r2SCAN+rVV10 run on Ru/Ir(110) (single adatom) (remark: this method missed its lab check on barriers; the program warned about an electronic state; functionals disagree on its spin; the slab's magnetism may be an artefact) finished: lowest hopping diffusion barrier = 0.919 eV, exchange-mechanism migration barrier of the adatom at the surface = 1.093 eV
RPBE run on adsorbed Ir monomer on compressively strained Co(0001) (1.5%, biaxial) (remark: not checked against measurements) finished: lowest hopping diffusion barrier = 0.141 eV
RPBE run on single Cu adatom on Pt-substituted Ru(0001) (Pt in 1/4 of the top layer) (remark: not checked against measurements; the added element's arrangement is assumed) finished: lowest hopping diffusion barrier = 0.172 eV
r2SCAN+rVV10 run on Rh_1 on clean TiN(100) (remark: this method missed its lab check on barriers; the program warned about an electronic state) finished: lowest hopping diffusion barrier = 0.434 eV
RPBE run on Ti/Mo(110) (single adatom) (remark: the same calculation in r2SCAN+rVV10 missed its lab check on barriers) finished: lowest hopping diffusion barrier = 0.330 eV
DFT (PBEsol) run on a single Ag adatom on bare GaN(10-10) (remark: the same calculation in r2SCAN+rVV10 missed its lab check on barriers) finished: lowest hopping diffusion barrier = 0.323 eV, hopping barrier in the direction with the second-lowest diffusion barrier = 0.616 eV
rev-vdW-DF2 run on a single Ru adatom on bare α-Al2O3(0001) (remark: the same calculation in r2SCAN+rVV10 missed its lab check on barriers; functionals disagree on its spin) finished: lowest hopping diffusion barrier = 0.455 eV
RPBE run on adsorbed Ir monomer on compressively strained Cu(100) (3%, biaxial) (remark: not checked against measurements) finished: lowest hopping diffusion barrier = 1.004 eV, exchange-mechanism migration barrier of the adatom at the surface = 0.701 eV